DFT results

When Y4PdGa3 [Imm2, orthorhombic] is calculated with r2SCAN, the E_form is -0.79 eV/atom.
When HfTi3Si2C6 [P3m1, trigonal] is calculated with vdW-DF-cx (remark: doubtful: it includes the strain energy of another functional's geometry), the E_form is -0.13 eV/atom.
We ran MS-PBEl on NbCu2 [Immm] and found that its E_form is 0.10 eV/atom.
We ran AM05 on MnP-type WP [Pnma, orthorhombic] (remark: doubtful: it includes the strain energy of another functional's geometry) and found that its E_form is -0.47 eV/atom.
When Sc3Al2Ga2N7 [R3m, rhombohedral] is calculated with PBEsol, the E_form is -1.29 eV/atom.
When Cd3Zn3S2Te4 [P3m1] is calculated with PET-OMat-S (machine-learned potential), the E_form is -0.48 eV/atom.
When Hf2NbSi2Ge [Cmmm, orthorhombic] is calculated with PET-MAD-S 1.6 (machine-learned potential), the E_form is -0.37 eV/atom.
When WMn2Zn [P4/mmm] is calculated with PET-OMat-S (machine-learned potential), the E_form is 0.04 eV/atom.